Computed values

Compound  Symmetry  System  Theory  Remark  Surface energy γ [J/m^2]  measured
Ba2AuCu  Amm2  (010) surface, 4.5 Å film  HSE06  doubtful: it includes the strain energy of another functional's geometry  0.4  -
MoFe4  I4/m, No. 87  (110) surface plane, t_film = 18.0 Å  PBEsol  -  3.2  -
BaCrO4  Cmcm  (001) surface, 15.9 Å film  PET-MAD-S 1.6 (machine-learned potential)  -  0.3  -
CoNiZnGe  F-43m, No. 216  (110) surface plane, t_film = 8.1 Å  HSE12s  doubtful: it includes the strain energy of another functional's geometry  1.1  -
Al2O3  P21/c, No. 14  (001) surface plane, t_film = 5.0 Å  HSE12s  doubtful: it includes the strain energy of another functional's geometry  1.0  Al2O3 (phase not stated): mean surface energy 0.905 J/m² (face)
CsKS  P4/nmm  (100) surface, 10.1 Å film  r2SCAN  -  0.3  -
Ir4Al  I4/m  (001) surface, 9.6 Å film  optPBE-vdW  -  2.8  -
ScNb2Si2  P4/mbm, No. 127  (100) surface plane, t_film = 10.3 Å  BEEF-vdW  doubtful: it includes the strain energy of another functional's geometry  2.6  -
La5Pt2  C2/c, No. 15  (001) surface plane, t_film = 3.6 Å  SG4  doubtful: it includes the strain energy of another functional's geometry  1.0  -
Ba2Ag6In  P-3m1, No. 164  (10-11) surface plane, t_film = 8.2 Å  r2SCAN  -  0.7  -
W2MoGe2Si4  I4mm, No. 107  (110) surface plane, t_film = 4.6 Å  HSE06  doubtful: it includes the strain energy of another functional's geometry  2.3  -
CuCo2As2O8  P-1  (001) surface, 6.2 Å film  r2SCAN  -  0.4  -
rock salt YS  Fm-3m, No. 225  (001) surface plane, t_film = 10.9 Å  r2SCAN  -  0.7  -
tetragonal BaO2  I4/mmm  (100) surface, 15.1 Å film  r2SCAN  -  1.1  -
BaScAs  P4/nmm, No. 129  (101) surface plane, t_film = 7.9 Å  PBEsol  -  0.9  -
Rb2HgO2  I4/mmm, No. 139  (110) surface plane, t_film = 8.7 Å  r2SCAN  -  0.2  -
BaNiGa2  R-3m, No. 166  (10-10) surface plane, t_film = 7.2 Å  WC  doubtful: it includes the strain energy of another functional's geometry  1.2  -
K2VBr6  Fm-3m, No. 225  (111) surface plane, t_film = 11.7 Å  r2SCAN  -  0.1  -
Sr7Ca3  P-1, No. 2  (100) surface plane, t_film = 11.1 Å  HSE12s  doubtful: it includes the strain energy of another functional's geometry  0.4  -
TiV2C  Cmcm, No. 63  (010) surface plane, t_film = 4.3 Å  rMS-RPBEl  doubtful: it includes the strain energy of another functional's geometry  2.6  -
Ta2RuPt  I4/mmm, No. 139  (100) surface plane, t_film = 8.1 Å  HISS+SOC  doubtful: it includes the strain energy of another functional's geometry  3.3  -
PtIn5  I4/mcm  (100) surface, 10.5 Å film  PBEsol  -  0.7  -
GeTe  P4/m, No. 83  (110) surface plane, t_film = 13.8 Å  PBEsol  -  0.2  -
In2Ga3PAs4  Imm2  (010) surface, 10.2 Å film  PET-OMat-S+D3(BJ) (machine-learned potential)  -  0.8  -
Sr2AgZn  Amm2, No. 38  (010) surface plane, t_film = 6.8 Å  PBEsol  -  0.6  -
MgLaAu2Zn2  P-3m1, No. 164  (10-10) surface plane, t_film = 7.8 Å  AM05  doubtful: it includes the strain energy of another functional's geometry  1.4  -
Pd6CuAs  I4/mmm, No. 139  (100) surface plane, t_film = 6.1 Å  HSE06  doubtful: it includes the strain energy of another functional's geometry  1.2  -
SrAgCu2Sb2  P-3m1, No. 164  (10-10) surface plane, t_film = 15.2 Å  PBEsol  -  0.8  -
Li2MgTiO4  I-4m2, No. 119  (100) surface plane, t_film = 4.0 Å  r2SCAN  -  0.7  -
RhAg3Zn4  P4/mmm, No. 123  (110) surface plane, t_film = 4.3 Å  r2SCAN  -  1.2  -
Mg6PtAg2  P-3m1, No. 164  (10-10) surface plane, t_film = 16.2 Å  PBEsol  doubtful: the cells may differ in a second way, such as a distortion that only some of them made, so their differences needn't come from the stated change  1.0  -
Zr3Ga3Al  C2/m, No. 12  (100) surface plane, t_film = 9.7 Å  HSE06  doubtful: it includes the strain energy of another functional's geometry  1.7  -